Simulation summary

| Compound | Case | Functional | Remark | Reverse activation barrier from the separately adsorbed products [eV] | E_TS − E(gas-phase reactant) [eV] |
|---|---|---|---|---|---|
| the reaction SiH3Cl* → SiH3* + Cl* on Co/Si-terminated CoSi(100) precovered with 1.3 iPr-amd per nm² | 1.56 nm² cell, iPr-amd: N,N'-diisopropylacetamidinate | rev-vdW-DF2 | this method missed its lab check on clean surfaces' barriers; the barrier may be too high, as the path starts above the reactants' lowest state | 0.80 | -1.08 |